Relaxed structures from a DFT study of Si on Ga's site at the Ga core of the 30° Shockley partial in GaSb (F-43m)

They can include metastable forms and reference structures, such as a clean host or a free molecule. Learned potentials proposed many of the starting structures, and made any amorphous part.

The defect in the dipole's cell (Ga287Sb288Si, charge -1), relaxed in r2SCAN:
576
Lattice="23.1983 -21.2788 1.0439 21.9976 21.2788 -0.9209 0 0 17.3492" pbc="T T T"
Sb 13.519 10.18 -0.39
Ga 31.074 11.066 -0.312
Sb 18.604 6.637 -0.193
Sb 26.126 6.627 -0.166
Ga 21.112 7.513 -0.159
Ga 28.618 7.51 -0.224
Sb 21.086 10.169 -0.173
Sb 28.591 10.159 -0.228
Ga 23.591 11.049 -0.169
Ga 16.04 11.06 -0.248
Sb 16.07 13.728 -0.224
Ga 26.092 14.59 -0.164
Sb 23.709 3.084 -0.076
Ga 18.672 3.983 -0.115
Ga 26.197 3.976 -0.107
Sb 23.594 13.704 -0.132
Ga 18.593 14.6 -0.144
Sb 26.121 17.244 -0.082
Sb 18.659 17.259 -0.052
Ga 21.179 18.157 -0.025
Ga 16.462 0.449 0.07
Ga 23.831 0.432 0.051
Sb 14.019 -0.485 0.169
Ga 14.04 -3.144 0.316
Ga 29.072 -3.096 0.256
Sb 34.245 -3.879 0.436
Ga 11.611 -6.823 0.504
Ga 34.214 -6.568 0.535
Sb 11.628 -4.211 0.513
Sb 9.081 -7.583 0.64
Ga 6.609 -3.133 0.775
Ga 36.784 -3.042 0.943
Sb 6.644 -0.458 0.934
Ga 4.208 0.478 1.042
Sb 44.576 -0.455 1.171
Ga 42.098 0.452 1.237
Sb 4.558 3.117 1.284
Sb 36.939 -0.395 1.426
Ga 7.114 3.983 1.353
Sb 7.179 6.645 1.465
Ga 37.313 4.072 1.629
Sb 37.356 6.705 1.66
Ga 9.717 7.5 1.685
Sb 12.365 3.039 1.839
Sb 34.837 3.215 1.833
Ga 32.364 7.551 1.79
Sb 32.346 10.192 1.82
Ga 12.256 11.096 1.753
Sb 14.81 6.633 1.867
Sb 29.886 6.638 1.93
Sb 17.311 10.181 1.934
Sb 10.364 -0.672 2.014
Ga 14.865 3.972 1.969
Ga 29.94 3.987 2.006
Sb 22.373 6.626 2.017
Ga 17.325 7.519 1.961
Ga 24.872 7.507 2.006
Sb 24.842 10.16 1.995
Ga 27.338 11.04 1.951
Ga 19.825 11.056 1.993
Sb 19.84 13.715 2.028
Sb 27.333 13.689 1.984
Ga 22.349 14.599 2.048
Sb 32.531 -0.437 2.121
Sb 19.945 3.091 2.076
Sb 27.462 3.089 2.06
Ga 22.443 3.972 2.083
Sb 22.4 17.256 2.137
Ga 24.906 18.153 2.114
Sb 25.143 -0.455 2.202
Ga 20.101 0.443 2.247
Ga 27.636 0.437 2.154
Ga 22.761 -17.266 2.336
Sb 17.615 -0.451 2.298
Ga 12.737 0.438 2.286
Sb 20.256 -18.165 2.376
Sb 22.832 -14.611 2.42
Ga 25.344 -13.727 2.43
Ga 22.836 -6.64 2.434
Sb 22.775 -3.987 2.366
Ga 17.756 -3.103 2.4
Ga 25.277 -3.107 2.367
Ga 17.852 -13.702 2.493
Sb 17.856 -11.055 2.519
Sb 25.37 -11.069 2.461
Ga 20.355 -10.174 2.467
Ga 27.886 -10.19 2.508
Sb 20.333 -7.522 2.453
Sb 27.88 -7.53 2.483
Ga 15.317 -6.662 2.54
Sb 15.275 -4.011 2.491
Sb 30.355 -3.98 2.467
Ga 32.863 -3.057 2.527
Ga 30.395 -6.641 2.567
Ga 10.338 -3.259 2.621
Sb 32.944 -11.098 2.674
Ga 12.85 -10.22 2.659
Sb 12.836 -7.579 2.694
Sb 35.482 -7.501 2.737
Ga 34.814 0.703 2.668
Ga 7.827 -6.715 2.828
Sb 7.843 -4.074 2.889
Ga 38.012 -6.654 2.984
Ga 8.1 0.455 2.993
Sb 38.074 -3.993 3.081
Ga 40.617 -3.125 3.175
Sb 3.037 -0.459 3.213
Ga 0.561 0.456 3.278
Sb 40.888 -0.47 3.401
Ga 38.428 0.402 3.516
Sb 8.424 3.07 3.506
Sb 38.538 3.091 3.733
Ga 36.111 7.569 3.848
Ga 10.993 3.879 3.935
Sb 10.993 6.571 3.884
Sb 13.519 10.18 3.948
Ga 33.62 4.175 3.987
Sb 33.592 6.779 3.977
Ga 13.511 7.5 4.01
Ga 31.097 11.046 4.019
Sb 31.207 3.094 4.149
Sb 18.597 6.632 4.146
Ga 28.633 7.522 4.107
Sb 28.599 10.17 4.106
Ga 16.039 11.062 4.094
Sb 16.063 13.73 4.125
Sb 16.154 3.089 4.179
Ga 18.665 3.974 4.226
Ga 26.203 3.971 4.227
Sb 26.142 6.626 4.168
Ga 21.106 7.511 4.179
Sb 21.086 10.168 4.162
Ga 23.591 11.052 4.167
Sb 23.604 13.71 4.202
Ga 18.585 14.599 4.203
Ga 26.107 14.597 4.17
Sb 26.156 17.255 4.25
Ga 31.272 0.414 4.295
Sb 23.716 3.087 4.258
Sb 18.642 17.258 4.304
Ga 21.159 18.154 4.323
Sb 21.404 -0.451 4.398
Sb 28.807 -0.457 4.381
Ga 16.296 0.445 4.438
Ga 23.89 0.437 4.37
Sb 23.988 -18.163 4.497
Ga 26.512 -17.266 4.507
Ga 21.514 -3.102 4.527
Ga 19.019 -17.266 4.565
Sb 19.085 -14.611 4.64
Sb 26.593 -14.609 4.6
Ga 21.585 -13.722 4.599
Sb 21.601 -11.066 4.632
Ga 24.108 -10.184 4.627
Sb 24.091 -7.529 4.612
Ga 26.602 -6.653 4.638
Ga 19.08 -6.642 4.625
Sb 19.022 -3.991 4.563
Sb 26.545 -3.997 4.559
Ga 29.049 -3.102 4.599
Sb 13.798 -0.482 4.561
Ga 29.119 -13.73 4.668
Sb 29.157 -11.065 4.689
Ga 16.608 -10.178 4.7
Sb 16.587 -7.532 4.693
Ga 14.014 -3.126 4.658
Sb 14.121 -11.08 4.794
Ga 31.683 -10.182 4.817
Sb 31.7 -7.504 4.758
Ga 11.548 -6.65 4.85
Sb 34.251 -3.881 4.759
Ga 34.219 -6.567 4.866
Sb 11.525 -3.982 4.866
Sb 9.076 -7.584 4.976
Ga 6.668 -3.144 5.104
Sb 6.907 -0.479 5.209
Ga 34.899 0.698 5.177
Ga 36.814 -3.083 5.254
Ga 4.406 0.452 5.332
Sb 44.503 -0.458 5.553
Ga 42.027 0.452 5.637
Sb 4.585 3.108 5.611
Sb 37.181 -0.462 5.695
Ga 7.128 3.975 5.672
Sb 7.19 6.641 5.79
Ga 37.341 4.07 5.914
Sb 37.365 6.705 5.989
Ga 9.724 7.497 6.016
Sb 34.876 3.197 6.07
Ga 12.255 11.097 6.089
Sb 12.326 3.022 6.192
Sb 14.799 6.618 6.209
Ga 32.353 7.572 6.183
Sb 32.343 10.207 6.187
Ga 14.844 3.951 6.315
Ga 29.933 3.991 6.293
Sb 29.879 6.644 6.271
Ga 17.317 7.509 6.3
Ga 24.875 7.505 6.335
Sb 17.31 10.172 6.271
Sb 24.841 10.158 6.329
Ga 19.825 11.049 6.33
Ga 27.337 11.036 6.288
Sb 27.327 13.684 6.327
Sb 32.743 -0.381 6.391
Sb 19.952 3.092 6.409
Sb 27.456 3.09 6.403
Ga 22.448 3.972 6.417
Sb 22.376 6.626 6.35
Sb 19.847 13.708 6.362
Ga 22.356 14.597 6.38
Ga 24.919 18.158 6.438
Ga 20.129 0.443 6.541
Ga 27.582 0.437 6.545
Sb 22.413 17.254 6.465
Sb 17.648 -0.455 6.567
Sb 25.105 -0.458 6.576
Sb 20.241 -18.164 6.719
Ga 22.75 -17.265 6.679
Sb 22.769 -3.989 6.71
Ga 17.76 -3.106 6.723
Ga 25.269 -3.109 6.709
Sb 22.826 -14.609 6.76
Ga 17.858 -13.699 6.823
Ga 25.339 -13.719 6.769
Sb 25.37 -11.062 6.798
Ga 20.355 -10.173 6.808
Ga 27.888 -10.183 6.848
Sb 20.329 -7.522 6.797
Sb 27.889 -7.521 6.819
Ga 22.831 -6.642 6.776
Sb 15.28 -4.014 6.811
Sb 30.376 -3.96 6.795
Ga 32.887 -3.016 6.842
Ga 12.576 0.427 6.783
Sb 17.857 -11.053 6.859
Ga 15.324 -6.664 6.866
Ga 30.407 -6.626 6.898
Sb 32.944 -11.101 7.01
Ga 12.85 -10.218 6.962
Sb 12.841 -7.581 6.961
Sb 35.474 -7.501 7.077
Ga 10.307 -3.255 7.144
Ga 7.821 -6.728 7.169
Ga 38.001 -6.649 7.335
Sb 7.819 -4.089 7.259
Sb 38.047 -3.984 7.445
Ga 40.587 -3.115 7.526
Sb 3.098 -0.452 7.477
Ga 7.93 0.478 7.497
Ga 0.622 0.457 7.563
Sb 10.289 -0.665 7.759
Sb 40.755 -0.45 7.8
Ga 38.27 0.495 7.945
Sb 8.386 3.088 7.861
Sb 38.508 3.149 8.08
Sb 10.984 6.576 8.226
Ga 36.11 7.573 8.176
Ga 10.973 3.888 8.283
Ga 33.636 4.002 8.288
Sb 33.631 6.66 8.305
Ga 13.505 7.5 8.347
Sb 13.519 10.179 8.283
Ga 28.618 7.511 8.445
Sb 28.591 10.16 8.445
Ga 16.041 11.056 8.43
Ga 31.075 11.065 8.362
Ga 31.414 0.49 8.534
Sb 16.174 3.085 8.512
Sb 31.17 3.128 8.473
Sb 18.605 6.636 8.481
Sb 26.127 6.627 8.508
Ga 21.113 7.512 8.514
Sb 21.087 10.168 8.501
Ga 23.592 11.048 8.504
Sb 16.072 13.723 8.457
Sb 23.595 13.704 8.542
Ga 18.594 14.598 8.533
Ga 26.093 14.589 8.51
Sb 23.708 3.085 8.598
Ga 18.673 3.982 8.559
Ga 26.196 3.975 8.563
Sb 26.122 17.244 8.591
Sb 18.661 17.256 8.624
Sb 21.345 -0.451 8.749
Sb 28.925 -0.447 8.683
Ga 16.463 0.449 8.744
Ga 23.832 0.433 8.725
Ga 21.181 18.155 8.652
Sb 24.004 -18.162 8.824
Ga 26.525 -17.267 8.833
Sb 14.02 -0.486 8.842
Ga 19.017 -17.263 8.91
Sb 26.599 -14.61 8.929
Ga 21.583 -13.721 8.939
Sb 24.099 -7.526 8.948
Sb 19.006 -3.988 8.904
Sb 26.555 -3.988 8.893
Ga 21.499 -3.102 8.867
Ga 29.064 -3.099 8.926
Sb 19.079 -14.607 8.979
Ga 29.127 -13.739 8.999
Sb 21.604 -11.066 8.969
Sb 29.158 -11.072 9.024
Ga 16.596 -10.182 9.037
Ga 24.111 -10.182 8.966
Sb 16.57 -7.533 9.034
Ga 19.065 -6.641 8.966
Ga 26.61 -6.645 8.972
Ga 14.04 -3.144 8.991
Sb 14.097 -11.06 9.131
Sb 31.693 -7.504 9.096
Sb 34.226 -3.879 9.097
Ga 31.682 -10.184 9.153
Ga 11.611 -6.823 9.178
Ga 34.21 -6.566 9.207
Sb 11.628 -4.212 9.188
Sb 9.081 -7.584 9.315
Ga 6.61 -3.134 9.448
Ga 36.765 -3.05 9.614
Sb 6.646 -0.459 9.608
Ga 4.21 0.478 9.717
Sb 44.584 -0.458 9.857
Ga 42.107 0.448 9.923
Sb 4.559 3.117 9.959
Ga 7.115 3.983 10.027
Sb 36.933 -0.395 10.101
Sb 7.179 6.645 10.14
Ga 37.324 4.07 10.288
Sb 37.356 6.705 10.328
Ga 9.717 7.499 10.36
Ga 12.257 11.093 10.426
Sb 12.365 3.038 10.513
Sb 34.838 3.228 10.505
Sb 14.81 6.632 10.541
Ga 32.36 7.562 10.469
Sb 32.344 10.201 10.501
Ga 14.865 3.971 10.642
Sb 29.883 6.646 10.604
Ga 17.326 7.516 10.636
Sb 17.313 10.177 10.61
Ga 27.338 11.041 10.624
Sb 10.364 -0.672 10.687
Sb 19.945 3.091 10.75
Sb 27.457 3.091 10.734
Ga 29.931 3.996 10.659
Sb 22.373 6.626 10.691
Ga 24.871 7.507 10.679
Sb 24.842 10.16 10.669
Ga 19.826 11.053 10.668
Sb 19.843 13.712 10.703
Sb 27.333 13.69 10.658
Ga 22.352 14.597 10.722
Sb 32.52 -0.44 10.797
Ga 27.626 0.439 10.831
Ga 22.443 3.972 10.756
Sb 22.404 17.254 10.812
Ga 24.909 18.152 10.789
Sb 25.137 -0.454 10.882
Ga 20.1 0.443 10.921
Sb 20.263 -18.167 11.046
Ga 22.766 -17.266 11.01
Sb 22.774 -3.987 11.042
Ga 25.275 -3.106 11.043
Sb 17.614 -0.451 10.972
Ga 12.737 0.438 10.959
Sb 22.832 -14.611 11.095
Ga 25.345 -13.727 11.104
Sb 25.369 -11.069 11.136
Ga 20.355 -10.175 11.141
Sb 20.332 -7.523 11.128
Ga 22.835 -6.641 11.109
Sb 30.349 -3.982 11.137
Ga 17.756 -3.103 11.075
Ga 17.853 -13.703 11.164
Sb 17.856 -11.056 11.192
Ga 27.885 -10.191 11.183
Sb 27.878 -7.53 11.157
Ga 15.317 -6.661 11.216
Ga 30.394 -6.644 11.239
Sb 15.275 -4.01 11.167
Ga 32.856 -3.064 11.196
Sb 32.943 -11.099 11.349
Ga 12.85 -10.217 11.334
Ga 10.338 -3.259 11.296
Ga 34.797 0.714 11.327
Sb 12.836 -7.577 11.37
Sb 35.481 -7.505 11.407
Ga 7.827 -6.715 11.502
Sb 7.844 -4.074 11.563
Ga 38.009 -6.652 11.661
Ga 8.102 0.454 11.667
Sb 38.068 -3.985 11.753
Ga 40.616 -3.13 11.849
Sb 3.044 -0.46 11.891
Ga 0.571 0.455 11.957
Sb 40.877 -0.473 12.085
Ga 38.418 0.417 12.175
Sb 8.424 3.07 12.181
Sb 38.555 3.097 12.391
Ga 36.114 7.566 12.517
Ga 10.994 3.879 12.609
Ga 33.601 4.18 12.635
Sb 10.993 6.571 12.559
Sb 13.519 10.178 12.622
Sb 33.592 6.784 12.657
Ga 13.511 7.498 12.684
Ga 31.093 11.054 12.696
Sb 31.188 3.115 12.816
Sb 18.597 6.63 12.821
Sb 26.138 6.628 12.843
Ga 28.628 7.525 12.781
Sb 21.087 10.167 12.837
Sb 28.597 10.173 12.782
Ga 16.039 11.06 12.768
Ga 23.592 11.051 12.842
Sb 16.064 13.73 12.797
Ga 26.108 14.596 12.846
Ga 31.255 0.445 12.936
Sb 16.154 3.089 12.854
Sb 23.713 3.087 12.933
Ga 18.665 3.973 12.901
Ga 26.199 3.975 12.9
Ga 21.106 7.51 12.853
Sb 23.605 13.708 12.877
Ga 18.587 14.597 12.877
Sb 26.158 17.254 12.925
Ga 23.883 0.437 13.046
Sb 18.644 17.256 12.976
Ga 21.162 18.152 12.997
Sb 21.398 -0.451 13.073
Sb 28.804 -0.455 13.06
Ga 16.295 0.445 13.112
Sb 23.992 -18.163 13.171
Ga 19.04 -17.263 13.235
Ga 26.514 -17.265 13.182
Sb 19.021 -3.993 13.239
Sb 26.546 -3.995 13.234
Ga 21.512 -3.103 13.203
Sb 13.797 -0.481 13.235
Sb 19.086 -14.609 13.313
Sb 26.594 -14.609 13.275
Ga 21.588 -13.72 13.274
Ga 29.119 -13.73 13.344
Sb 21.602 -11.065 13.306
Ga 24.109 -10.183 13.302
Sb 24.093 -7.527 13.287
Ga 26.604 -6.65 13.313
Ga 19.079 -6.644 13.3
Ga 14.014 -3.126 13.333
Ga 29.052 -3.101 13.272
Sb 29.156 -11.065 13.364
Ga 16.608 -10.18 13.374
Sb 16.586 -7.534 13.368
Sb 31.698 -7.505 13.431
Sb 34.244 -3.9 13.421
Sb 14.12 -11.082 13.469
Ga 31.682 -10.184 13.493
Ga 11.548 -6.649 13.525
Ga 34.221 -6.587 13.541
Sb 11.525 -3.981 13.541
Sb 9.075 -7.578 13.653
Ga 6.669 -3.144 13.778
Ga 36.785 -3.087 13.919
Sb 6.911 -0.48 13.884
Si 34.875 0.724 13.857
Ga 4.412 0.452 14.008
Sb 44.504 -0.459 14.226
Ga 42.03 0.455 14.309
Sb 4.586 3.108 14.287
Ga 7.129 3.976 14.348
Sb 37.127 -0.424 14.364
Sb 7.19 6.641 14.466
Ga 37.373 4.049 14.579
Sb 34.878 3.189 14.716
Sb 37.355 6.69 14.662
Ga 9.724 7.498 14.692
Ga 12.257 11.094 14.765
Sb 12.325 3.023 14.868
Sb 14.798 6.618 14.884
Sb 29.875 6.649 14.946
Ga 32.349 7.577 14.858
Sb 17.31 10.171 14.945
Sb 32.341 10.211 14.861
Sb 32.751 -0.369 15.019
Ga 14.844 3.951 14.989
Ga 29.923 3.999 14.972
Sb 22.375 6.626 15.026
Ga 17.316 7.508 14.974
Ga 24.873 7.506 15.012
Sb 24.84 10.158 15.005
Ga 19.825 11.048 15.004
Ga 27.337 11.036 14.965
Sb 19.848 13.707 15.037
Sb 27.326 13.684 15.003
Sb 19.951 3.091 15.085
Sb 27.45 3.091 15.076
Ga 22.447 3.973 15.093
Ga 22.356 14.596 15.055
Sb 22.414 17.253 15.139
Ga 24.919 18.158 15.112
Sb 17.646 -0.456 15.242
Sb 25.1 -0.459 15.25
Ga 20.126 0.443 15.217
Ga 27.575 0.439 15.221
Sb 20.247 -18.162 15.394
Ga 22.756 -17.262 15.354
Sb 22.829 -14.606 15.435
Ga 25.341 -13.715 15.444
Sb 22.769 -3.991 15.385
Ga 17.759 -3.107 15.398
Ga 25.269 -3.11 15.385
Ga 17.854 -13.711 15.497
Sb 17.853 -11.062 15.532
Sb 25.374 -11.057 15.473
Ga 20.352 -10.179 15.482
Ga 27.894 -10.175 15.523
Sb 20.328 -7.526 15.472
Sb 27.898 -7.51 15.494
Ga 15.324 -6.664 15.541
Ga 22.83 -6.645 15.451
Sb 15.279 -4.015 15.486
Sb 30.393 -3.937 15.469
Ga 32.928 -3.031 15.524
Ga 12.576 0.427 15.459
Ga 12.85 -10.22 15.636
Sb 12.84 -7.582 15.635
Ga 30.421 -6.612 15.574
Sb 32.945 -11.101 15.686
Sb 35.476 -7.503 15.754
Ga 7.82 -6.725 15.846
Ga 10.306 -3.254 15.82
Sb 7.819 -4.087 15.936
Ga 38 -6.641 16.001
Sb 38.045 -3.97 16.111
Ga 40.589 -3.114 16.195
Sb 3.1 -0.452 16.15
Ga 0.625 0.457 16.234
Ga 7.93 0.478 16.173
Sb 10.289 -0.664 16.435
Sb 40.735 -0.446 16.454
Sb 8.386 3.088 16.536
Ga 38.253 0.513 16.643
Sb 38.51 3.16 16.768
Sb 10.984 6.577 16.902
Ga 36.112 7.567 16.855
Ga 10.972 3.889 16.96
Ga 33.634 3.983 16.988
Sb 33.636 6.646 16.963
Ga 13.505 7.501 17.023
Sb 31.163 3.131 17.147
Ga 31.429 0.5 17.23
Sb 16.173 3.086 17.188
Sb 28.936 -0.446 17.342
Sb 21.343 -0.452 17.424
Sb 24.004 -18.162 17.5
Ga 26.525 -17.266 17.508
Ga 21.499 -3.103 17.542
Ga 19.024 -17.258 17.585
Sb 26.599 -14.609 17.603
Ga 21.584 -13.72 17.614
Sb 21.605 -11.064 17.644
Ga 24.113 -10.18 17.64
Sb 24.102 -7.524 17.622
Ga 19.064 -6.643 17.64
Ga 26.614 -6.643 17.647
Sb 19.006 -3.99 17.579
Sb 26.561 -3.985 17.566
Sb 19.079 -14.605 17.656
Ga 29.127 -13.738 17.674
Sb 29.159 -11.07 17.699
Ga 16.596 -10.186 17.712
Sb 16.569 -7.536 17.708
Sb 14.097 -11.065 17.804
Ga 31.683 -10.181 17.828
Sb 31.696 -7.501 17.773
